Ge/SiGe (50% Ge) on Si0.5Ge0.5(001) was studied in HSE06+SOC, where its conduction-band edge of Si0.5Ge0.5 above that of Ge equals -0.238 eV, its valence-band edge of Ge above that of Si0.5Ge0.5 equals 0.525 eV, its computed energy gap of Ge equals 0.681 eV and its computed energy gap of Si0.5Ge0.5 equals 0.968 eV.
In0.125Al0.8125Ga0.0625As/AlGaAs (56.25% Al) on GaP0.875Sb0.125(110) was studied in HSE06+SOC, where its conduction-band edge of Al0.5625Ga0.4375As above that of In0.125Al0.8125Ga0.0625As equals 0.244 eV, its valence-band edge of In0.125Al0.8125Ga0.0625As above that of Al0.5625Ga0.4375As equals -0.0541 eV, its computed energy gap of In0.125Al0.8125Ga0.0625As equals 1.37 eV and its computed energy gap of Al0.5625Ga0.4375As equals 1.56 eV.
AlAsP (62.5% P)/GaAs on GaAs(001) was studied in HSE06+SOC, where its conduction-band edge of GaAs above that of AlAs0.375P0.625 equals 0.188 eV, its valence-band edge of AlAs0.375P0.625 above that of GaAs equals -0.779 eV, its computed energy gap of AlAs0.375P0.625 equals 1.90 eV and its computed energy gap of GaAs equals 1.30 eV.
CdSSe (37.5% Se)/AlGaSb (12.5% Al) on InAs(110) was studied in HSE06+SOC (remark: this method failed a lab check: barrier for electrons), where its conduction-band edge of Al0.125Ga0.875Sb above that of CdS0.625Se0.375 equals 0.868 eV.
AlGaSb (81.25% Al)/GaSb on GaSb(001) was studied in HSE06+SOC, where its conduction-band edge of GaSb above that of Al0.8125Ga0.1875Sb equals -0.421 eV, its valence-band edge of Al0.8125Ga0.1875Sb above that of GaSb equals -0.361 eV, its computed energy gap of Al0.8125Ga0.1875Sb equals 1.37 eV and its computed energy gap of GaSb equals 0.589 eV.
Within HSE06+SOC, InGaP (12.5% In)/GaAsP (87.5% P) on GaP(001) is found to have a conduction-band edge of GaAs0.125P0.875 above that of In0.125Ga0.875P of 0.0243 eV, a valence-band edge of In0.125Ga0.875P above that of GaAs0.125P0.875 of -0.0356 eV, a computed energy gap of In0.125Ga0.875P of 2.11 eV and a computed energy gap of GaAs0.125P0.875 of 2.09 eV.
Within a dielectric-dependent hybrid+SOC, β-AlIn0.5Ga0.5O3/β-Al0.75Ga1.25O3 on β-Al0.5Ga1.5O3(010) is found to have a conduction-band edge of β-Al0.75Ga1.25O3 above that of β-AlIn0.5Ga0.5O3 of 0.838 eV, a computed energy gap of β-AlIn0.5Ga0.5O3 of 5.17 eV and a computed energy gap of β-Al0.75Ga1.25O3 of 5.91 eV.
LaAl0.75In0.25O3/NaTa0.75Nb0.25O3 on SrTiO3(001) was studied in a dielectric-dependent hybrid+SOC (remark: this method failed a lab check: barrier for electrons), where its conduction-band edge of NaTa0.75Nb0.25O3 above that of LaAl0.75In0.25O3 equals -2.71 eV.
Within HSE06+SOC, GaSb/AlGaSb (87.5% Al) on AlAs0.125Sb0.875(001) is found to have a conduction-band edge of Al0.875Ga0.125Sb above that of GaSb of 0.397 eV, a valence-band edge of GaSb above that of Al0.875Ga0.125Sb of 0.388 eV, a computed energy gap of GaSb of 0.598 eV and a computed energy gap of Al0.875Ga0.125Sb of 1.38 eV.
BaTiO3/LaScO3 on LaScO3(001) was studied in a dielectric-dependent hybrid+SOC (remark: this method failed a lab check: barrier for electrons), where its conduction-band edge of LaScO3 above that of BaTiO3 equals 2.72 eV.
Within HSE06+SOC, ZnCdSe (56.25% Zn)/Hg0.125Zn0.5625Cd0.3125Se on Zn0.625Cd0.375Se(001) is found to have a conduction-band edge of Hg0.125Zn0.5625Cd0.3125Se above that of Zn0.5625Cd0.4375Se of -0.204 eV, a valence-band edge of Zn0.5625Cd0.4375Se above that of Hg0.125Zn0.5625Cd0.3125Se of -0.0737 eV, a computed energy gap of Zn0.5625Cd0.4375Se of 1.80 eV and a computed energy gap of Hg0.125Zn0.5625Cd0.3125Se of 1.52 eV.
Within HSE06+SOC, AlGaSb (87.5% Al)/InAlAs (62.5% In) on AlP0.125Sb0.875(001) is found to have a conduction-band edge of In0.625Al0.375As above that of Al0.875Ga0.125Sb of -0.860 eV, a valence-band edge of Al0.875Ga0.125Sb above that of In0.625Al0.375As of 0.379 eV, a computed energy gap of Al0.875Ga0.125Sb of 1.34 eV and a computed energy gap of In0.625Al0.375As of 0.863 eV.
Within HSE06+SOC, InGaSb (12.5% In)/AlSb on In0.125Ga0.875Sb(001) is found to have a conduction-band edge of AlSb above that of In0.125Ga0.875Sb of 0.643 eV, a valence-band edge of In0.125Ga0.875Sb above that of AlSb of 0.478 eV, a computed energy gap of In0.125Ga0.875Sb of 0.416 eV and a computed energy gap of AlSb of 1.54 eV.
ZnCdSe (37.5% Zn)/Zn0.5625Cd0.1875Mg0.25Se on InP(001) was studied in HSE06+SOC, where its conduction-band edge of Zn0.5625Cd0.1875Mg0.25Se above that of Zn0.375Cd0.625Se equals 0.450 eV, its valence-band edge of Zn0.375Cd0.625Se above that of Zn0.5625Cd0.1875Mg0.25Se equals 0.181 eV, its computed energy gap of Zn0.375Cd0.625Se equals 1.62 eV and its computed energy gap of Zn0.5625Cd0.1875Mg0.25Se equals 2.25 eV.
SiGe (62.5% Ge)/Ge on Si0.25Ge0.75(001) was studied in HSE06+SOC, where its conduction-band edge of Ge above that of Si0.375Ge0.625 equals 0.172 eV, its valence-band edge of Si0.375Ge0.625 above that of Ge equals -0.337 eV, its computed energy gap of Si0.375Ge0.625 equals 0.869 eV and its computed energy gap of Ge equals 0.704 eV.
Within HSE06+SOC, ZnSe/MgSSe (6.25% Se) on ZnSe(001) is found to have a conduction-band edge of MgS0.9375Se0.0625 above that of ZnSe of 0.544 eV, a valence-band edge of ZnSe above that of MgS0.9375Se0.0625 of 1.48 eV, a computed energy gap of ZnSe of 2.32 eV and a computed energy gap of MgS0.9375Se0.0625 of 4.35 eV.
Within HSE06+SOC, CdS0.25Se0.3125Te0.4375/GaSb on GaSb(110) (remark: this method failed a lab check: barrier for electrons) is found to have a conduction-band edge of GaSb above that of CdS0.25Se0.3125Te0.4375 of 0.424 eV.
InGaAs (81.25% In)/InAlAs (68.75% In) on InP(001) was studied in HSE06+SOC, where its conduction-band edge of In0.6875Al0.3125As above that of In0.8125Ga0.1875As equals 0.394 eV, its valence-band edge of In0.8125Ga0.1875As above that of In0.6875Al0.3125As equals 0.188 eV, its computed energy gap of In0.8125Ga0.1875As equals 0.421 eV and its computed energy gap of In0.6875Al0.3125As equals 1.00 eV.
Within HSE06+SOC, GaAs/InGaAs (37.5% In) on In0.375Ga0.625As(001) is found to have a conduction-band edge of In0.375Ga0.625As above that of GaAs of -0.241 eV, a valence-band edge of GaAs above that of In0.375Ga0.625As of 0.103 eV, a computed energy gap of GaAs of 0.880 eV and a computed energy gap of In0.375Ga0.625As of 0.743 eV.
InAsP (37.5% P)/InAlP (75% In) on InAs0.25P0.75(001) was studied in HSE06+SOC, where its conduction-band edge of In0.75Al0.25P above that of InAs0.625P0.375 equals 0.618 eV, its valence-band edge of InAs0.625P0.375 above that of In0.75Al0.25P equals 0.346 eV, its computed energy gap of InAs0.625P0.375 equals 0.688 eV and its computed energy gap of In0.75Al0.25P equals 1.65 eV.
SiGe (56.25% Ge)/SiGe (28.125% Ge) on Si0.71875Ge0.28125(001) was studied in HSE06+SOC, where its conduction-band edge of Si0.71875Ge0.28125 above that of Si0.4375Ge0.5625 equals -0.147 eV, its valence-band edge of Si0.4375Ge0.5625 above that of Si0.71875Ge0.28125 equals 0.290 eV, its computed energy gap of Si0.4375Ge0.5625 equals 0.868 eV and its computed energy gap of Si0.71875Ge0.28125 equals 1.01 eV.
Si0.6875Ge0.1875Sn0.125/SiGe (34.375% Ge) on Si0.75Ge0.25(001) was studied in HSE06+SOC, where its conduction-band edge of Si0.65625Ge0.34375 above that of Si0.6875Ge0.1875Sn0.125 equals 0.0825 eV, its valence-band edge of Si0.6875Ge0.1875Sn0.125 above that of Si0.65625Ge0.34375 equals 0.284 eV, its computed energy gap of Si0.6875Ge0.1875Sn0.125 equals 0.629 eV and its computed energy gap of Si0.65625Ge0.34375 equals 0.996 eV.
In0.5Al0.4375Ga0.0625As0.875Sb0.125/In0.5Al0.4375Ga0.0625As0.5Sb0.5 on In0.875Al0.125As(001) was studied in HSE06+SOC, where its conduction-band edge of In0.5Al0.4375Ga0.0625As0.5Sb0.5 above that of In0.5Al0.4375Ga0.0625As0.875Sb0.125 equals 0.306 eV, its valence-band edge of In0.5Al0.4375Ga0.0625As0.875Sb0.125 above that of In0.5Al0.4375Ga0.0625As0.5Sb0.5 equals -0.238 eV, its computed energy gap of In0.5Al0.4375Ga0.0625As0.875Sb0.125 equals 0.914 eV and its computed energy gap of In0.5Al0.4375Ga0.0625As0.5Sb0.5 equals 0.983 eV.
Within a dielectric-dependent hybrid+SOC, β-In0.25Ga1.75O3/β-Al0.75In0.5Ga0.75O3 on β-Al0.75In0.5Ga0.75O3(001) is found to have a conduction-band edge of β-Al0.75In0.5Ga0.75O3 above that of β-In0.25Ga1.75O3 of 0.264 eV, a computed energy gap of β-In0.25Ga1.75O3 of 4.74 eV and a computed energy gap of β-Al0.75In0.5Ga0.75O3 of 4.94 eV.